| Formula | Method | Remark | Result |
|---|---|---|---|
| Ru monomer on a monolayer of Ta strained pseudomorphically to Mo(110) | r²SCAN+rVV10 | the added element's arrangement is assumed | shortest distance to an Ta atom at the transition state of the lowest-barrier hop 2.37 Å; perpendicular height at the transition state for the most favourable hop, referenced to the clean surface's highest atom 1.86 Å; q_Bader at the saddle point of the easiest hop -0.86 e; magnitude of the adatom's Hirshfeld magnetic moment (spin only) at the easiest hop's transition state 0.00 μ_B |
| Si/Ta(110) (single adatom) | r²SCAN+rVV10 | - | d(ad–Ta), shortest, most stable site 2.46 Å; adsorption height at the most stable site, measured from the clean surface's topmost atom 1.54 Å; QTAIM (Bader) charge at the minimum-energy site -0.86 e; absolute Hirshfeld spin moment of the adatom at its most stable site 0.00 μ_B |
| Cu monomer on a monolayer of Ta strained pseudomorphically to W(110) | r²SCAN+rVV10 | the added element's arrangement is assumed | shortest distance to an Ta atom at the transition state of the lowest-barrier hop 2.52 Å; perpendicular height at the transition state for the most favourable hop, referenced to the clean surface's highest atom 2.07 Å; q_Bader at the saddle point of the easiest hop -0.37 e; magnitude of the adatom's Hirshfeld magnetic moment (spin only) at the easiest hop's transition state 0.00 μ_B |
| single Rh adatom on Rh(111) with a 3:1 Rh:Ta mixed surface layer | GGA-PBEsol | the added element's arrangement is assumed | d(ad–Ta), shortest, most stable site 2.35 Å; adsorption height at the most stable site, measured from the clean surface's topmost atom 1.89 Å; QTAIM (Bader) charge at the minimum-energy site -0.26 e; absolute Hirshfeld spin moment of the adatom at its most stable site 0.00 μ_B |
| single Ir adatom on Ir(111) with a 3:1 Ir:Ta mixed surface layer | r²SCAN+rVV10 | the program warned about an electronic state; the added element's arrangement is assumed | d(ad–Ta), shortest, most stable site 2.41 Å; adsorption height at the most stable site, measured from the clean surface's topmost atom 1.84 Å; QTAIM (Bader) charge at the minimum-energy site -0.39 e; absolute Hirshfeld spin moment of the adatom at its most stable site 0.27 μ_B |